Simulation summary

When As replacing Se in orthorhombic ZrLi2Cs2Se4 in #21 (1 in 16) is calculated with vdW-DF2 (remark: doubtful: it includes the strain energy of another functional's geometry), the substitution energy is 2.4 eV. We ran r2SCAN+rVV10 on Sn substituting for Te (4-fold site) in Te4O9 in R-3 (1 in 8) and found that its unit-cell edge length a is 9.333 angstrom, its doped-site bond distance d_avg, averaged over the 4 nearest neighbours is 2.009 angstrom and its atomic volume change ΔΩ/Ω0 is -0.756 %.